When RbMnHP3O10 (space group C2, monoclinic) is calculated with r2SCAN+U, the total magnetic moment per atom is 0.2 Bohr magnetons per atom.
We ran r2SCAN+U on CaCdUF8 (space group I-4m2, tetragonal) and found that its valence-band hole effective mass within the ab plane is 18 m_0.
We ran r2SCAN+rVV10 on C8H7N3O (space group P21/c, monoclinic) and found that its H–O nearest-neighbor distance is 1.01 angstrom, its C–H nearest-neighbor distance is 1.08 angstrom, its C–N nearest-neighbor distance is 1.32 angstrom, its C–O nearest-neighbor distance is 1.35 angstrom and its smallest carbon–carbon separation d_min is 1.38 angstrom.
When La5Ge4 (space group Pnma) is calculated with DFT-r2SCAN, the compression modulus is 56 GPa.
We ran r2SCAN+rVV10 on Sr3NiAs2 (space group Pnma, orthorhombic) and found that its calculated bandgap is 0.0 eV.
When YScMg14 (space group P4/mmm) is calculated with DFT-r2SCAN, the smallest magnesium–magnesium separation d_min is 3.04 angstrom, the Sc–Mg nearest-neighbor distance is 3.13 angstrom and the Y–Mg nearest-neighbor distance is 3.20 angstrom.
When BaSr2F7 (space group C2/m) is calculated with DFT-r2SCAN, the energy separation between the spin-up and spin-down valence-band maxima is 0.15 eV.
We ran DFT-r2SCAN on Sc5Sn2Bi2 (space group Cmce, orthorhombic) and found that its ρλ product along the least favorable axis is 84.2 ×10⁻¹⁶ Ω m² and its transport spin polarization P_t is 14 %.
We ran DFT-r2SCAN on KCu2(SO4)2(OH)2 (space group C2/m, monoclinic) and found that its Cu quadrupolar coupling constant C_Q (absolute value) is 93.2 MHz, its Cu NQR frequency ν_NQR (highest line) is 46.6 MHz, its V_zz at the H nucleus is 3.83 ×10²¹ V/m², its hydrogen electric field gradient (EFG) asymmetry parameter is 0.09, its H quadrupolar coupling constant C_Q (absolute value) is 0.265 MHz and its H NQR frequency ν_NQR (highest line) is 0.204 MHz.
When TiNbVMo (space group F-43m, cubic) is calculated with DFT-r2SCAN, the color coordinate L* is 78, the CIELAB a* is -1, the color parameter b* is 0.00 and the colour coordinate C* (CIELAB) is 1.
We ran r2SCAN+U on MnV5(PO4)6 (space group P1, triclinic) and found that its manganese site moment is 4.06 μB.
We ran DFT-r2SCAN on AgAl4 (space group I4/m) and found that its Fermi-level DOS projected onto Ag 4d orbitals (per eV per Ag atom) is 0.073 and its Fermi-level DOS projected onto Al 3p orbitals (per eV per Al atom) is 0.23.
We ran DFT-r2SCAN on MgZrRh (space group Pnma) and found that its Zr quadrupolar coupling constant C_Q (absolute value) is 18.7 MHz, its Zr NQR frequency ν_NQR (highest line) is 5.59 MHz, its V_zz at the Rh nucleus is 8.73 ×10²¹ V/m² and its rhodium electric field gradient (EFG) asymmetry parameter is 0.81.
When Ca3Pt7Cu2 (space group R-3m, rhombohedral) is calculated with DFT-r2SCAN, the plasma frequency is 3.38 eV, the rms band velocity at the Fermi level is 3.80 ×10⁵ m/s, the ρ_0 × λ is 17.8 ×10⁻¹⁶ Ω m², the minimum plasma energy ħω_p is 2.57 eV, the largest principal value of ω_p is 3.72 eV and the ρλ product along the best axis is 15.5 ×10⁻¹⁶ Ω m².
When LiRh(IO3)4 (space group P-1, triclinic) is calculated with r2SCAN+rVV10, the V/N is 14 Å³/atom.
When Zn5Te4Se (space group P3m1, trigonal) is calculated with DFT-r2SCAN, the electronic band gap at the r2SCAN level without SOC is 1.06 eV.